Computed values

Task: estimate the r²SCAN+SOC result for Mo4AuGeC2 (P-6m2) (-2.4% [11-20] uniaxial strain).
Answer: N(E) within ~0.2 eV of E_F 0.554 states/eV per atom

Task: estimate the r²SCAN result for W2ZnC (R-3m).
Answer: second-order elastic constant C13 165.0 GPa, second-order elastic constant C33 359.3 GPa, second-order elastic constant C44 68.17 GPa, Poisson's ratio ν_H in the Hill approximation 0.337, polycrystalline longitudinal elastic wave velocity v_l 4.876 km s⁻¹ and transverse wave speed c_T in a polycrystalline solid 2.418 km s⁻¹

Q: What does PET-OMat-S (machine-learned potential) give for ordered Zn0.2Hg0.8S0.8Se0.2 (P1)?
A: The polycrystalline shear modulus in the Voigt-Reuss-Hill approximation is 18.41 GPa, the Young's modulus (Voigt–Reuss–Hill average) is 49.21 GPa, the Poisson's ratio ν_H in the Hill approximation is 0.336, the polycrystalline longitudinal elastic wave velocity v_l is 3.308 km s⁻¹, the transverse wave speed c_T in a polycrystalline solid is 1.643 km s⁻¹ and the elastic Debye temperature θ_D is 184.9 K.

Task: estimate the SCAN+rVV10 result for Zr8Pt (I4/mmm).
Answer: theoretical E_gap 0.00 eV